Computed values

With DFT-PBEsol, we obtain for Rh3ReAs4 (space group Pm) a lowest optical phonon at the zone centre (negative if imaginary) of 94.10 cm⁻¹.

Calculations on CuBiO2 (space group P2_1/m) (-0.75% equibiaxial strain in (001)) with DFT-PBEsol yield a lowest optical phonon at the zone centre (negative if imaginary) of 66.93 cm⁻¹.

With PET-OMat-S (machine-learned potential), we obtain for Zr3C4 (space group Immm) a lowest optical phonon at the zone centre (negative if imaginary) of -141.8 cm⁻¹.

With EAM (force field), we obtain for FePd6Au (space group P4/mmm) a lowest optical phonon at the zone centre (negative if imaginary) of 86.84 cm⁻¹.

With DFT-PBEsol, we obtain for CaBiPO6 (space group P312) a lowest optical phonon at the zone centre (negative if imaginary) of 109.3 cm⁻¹, a mean electronic relative permittivity of 4.532 and a long-wavelength refractive index (mean over directions) of 2.129.

With PET-OMat-S (machine-learned potential), we obtain for AuCu4In3 (space group P3m1) a lowest optical phonon at the zone centre (negative if imaginary) of 25.06 cm⁻¹.

Calculations on CS2 (space group Pnma) (at a pressure of 1.5 GPa) with rVV10 yield a lowest optical phonon at the zone centre (negative if imaginary) of 33.40 cm⁻¹.

With r2SCAN+rVV10, we obtain for C10HgMn2O10 (space group P-1) a lowest optical phonon at the zone centre (negative if imaginary) of 49.74 cm⁻¹.